Computed values

r2SCAN gives triclinic Zr3(AsO4)4(O2)2 (space group P-1) a volume of 16.1 Å³ per atom. r2SCAN+rVV10 predicts that rhombohedral NaY2PaSe6 (space group R3) has a volume of 28.7 Å³ per atom. r2SCAN gives monoclinic CaAg2CuF6 (space group P21/c) a volume of 13.8 Å³ per atom. r2SCAN predicts that monoclinic RbPu2F8 (space group C2/m) has a volume of 15.6 Å³ per atom.